r2SCAN+U shifted to the HSE06 gap gives orthorhombic FeCoNiO<sub>4</sub> [Imma] a calculated blueshift of the absorption onset from the bandgap of 0.16 eV, a direct optical absorption onset E<sub>onset</sub> at 10 μm⁻¹ of 3.27 eV, an optical absorption coefficient for vertical transitions at a wavelength of 589 nm of 0.00 per μm and a theoretical maximum power conversion efficiency of a 0.5 μm thick solar cell from direct absorption of 8.9 %.